| Formula | Space group | Method | Remark | Magnetic moment [μB/atom] | observed |
|---|---|---|---|---|---|
| FeNi2Pd3 | Cmmm | r2SCAN | - | 1.01 | - |
| Cl12HfMo6S14 | P-3m1 | r2SCAN+D4 | - | 0.00 | - |
| Cu2O3Si | Cmc21 | B3LYP | - | 0.00 | - |
| CNb2 | Pnnm | r2SCAN | - | 0.00 | - |
| In4Se5 | Cmcm | r2SCAN+rVV10 | - | 0.00 | - |
| MoS4Te2Ti2 | R-3m | r2SCAN+rVV10 | - | 0.00 | - |
| Rb2MgI2Cl2 | I4/mmm | r2SCAN+rVV10 | - | 0.00 | - |
| Co3O4 | Fd-3m | r2SCAN | - | 0.00 | - |
| Al3FeTa2 | R-3m | r2SCAN | - | 0.42 | - |
| Ba3SiO | R-3c | r2SCAN+rVV10 | - | 0.00 | - |
| OsSi4P4 | P1 | r2SCAN | - | 0.00 | - |
| InSbSe3 | Pnma | HSE06+D3 | - | 0.00 | - |
| InPtTe | R-3m | r2SCAN+rVV10 | - | 0.00 | - |
| Hg6Se8Si | P-42m | r2SCAN+rVV10 | - | 0.00 | - |
| Ti2Ru4SnSi | I41/amd | r2SCAN+rVV10 | - | 0.00 | - |
| Zr5CN4 | I4/m | r2SCAN | - | 0.00 | - |
| ordered Ga0.25Al0.75Sb | R3m | r2SCAN+rVV10 | - | 0.00 | - |
| AlAs2Cs2Li | P-4m2 | optB86b-vdW | - | 0.00 | - |
| CoPt | R-3m | r2SCAN | - | 1.11 | CoPt (tetragonal, P4/mmm): saturation moment per atom 1.18 μB |
| Cs3Sc3Te2Se4 | P-3m1 | r2SCAN+rVV10 | - | 0.00 | - |
| CaNiSi2 | Cmcm | PBEsol | - | 0.00 | - |
| ErRhS3 | Pnma | r2SCAN | 4f moments left out | 0.00 | - |
| MoNb2O8 | P1 | r2SCAN | - | 0.00 | - |
| Cu3Ta4O12 | Im-3 | r2SCAN | the magnetic order is undecided | 0.05 | - |